First-principles data

Formula, Space group, measured, Theory, Result
vanadium(II) oxide (VO), C2/m, "VO (rock-salt, Fm-3m): density 5.758 g/cm³ (287 K)", r²SCAN+U, mass density 5.55 g/cm³; energy above the lowest-energy combination of other phases 25 meV atom⁻¹
Cr2ZrGeS6, Fdd2, -, r²SCAN+rVV10, cell volume per atom 19.7 Å^3/atom
Y4Co5Ru, C2, -, r²SCAN, largest atom-resolved magnetic moment 1.77 Bohr magnetons; magnetisation μ_0M 0.00 T; absolute spin polarisation at the Fermi level 0.00 %; energy gain of the FM state over the most stable alternative spin configuration -18 meV per magnetic atom
Li₅N, R3̄m, -, r²SCAN, calculated band gap 0.00 eV